[PBEsol ΔSCF on r2SCAN+rVV10 geometries] pristine Co(0001), surface Co atom (bonded to 9 Co, and to N of the adsorbate; 0.2 Å above the adsorbate-free surface's top heavy atom; one of 2 alike) beside intact adsorbed benzotriazole, θ = 1.19 nm⁻² (remark: its lab check passed, but had no case like this; its calibration, in a metal, may not carry over; about the mean of a spin-split line): Co 2p3/2 binding energy (referenced to the Fermi level, calibrated to one measured line) = 778.20 eV